First-principles data

## Si-I, substitutional C impurity complexed with the vacancy
r2SCAN results
transition level above valence band (+1/0): 0.07 eV
transition level above valence band (0/-1): 0.40 eV
transition level above valence band (-1/-2): 0.78 eV

## V2O5 (Cmcm), O vacancy
HSE06 results
remark: further charges may be stable; From another starting structure this defect rearranged the whole cell, so a lower form exists, its energies are upper limits, and its levels may be wrong
transition level above valence band (+2/+1): 2.76 eV
transition level below conduction band (+2/+1): 0.94 eV
transition level above valence band (+1/0): 3.60 eV
transition level below conduction band (+1/0): 0.10 eV

## PbCl2-type BaF₂, O atom occupying a F lattice site, 4c position, (x, y, z) = (0.36, 0.25, 0.43)
HSE06 results
transition level above valence band (+2/+1): 1.21 eV
transition level below conduction band (+2/+1): 7.91 eV
transition level above valence band (+1/0): 1.80 eV
transition level below conduction band (+1/0): 7.32 eV
transition level above valence band (0/-1): 4.22 eV
transition level below conduction band (0/-1): 4.90 eV

## Zn₅Te₄S (Imm2), S-on-Zn antisite defect, Wyck. 2a, frac. coords. 0 0 0
r2SCAN+rVV10 with HSE06 band edges results
remark: further charges may be stable
transition level above valence band (0/-1): 1.09 eV
transition level below conduction band (0/-1): 0.87 eV
transition level above valence band (-1/-2): 1.16 eV
transition level below conduction band (-1/-2): 0.81 eV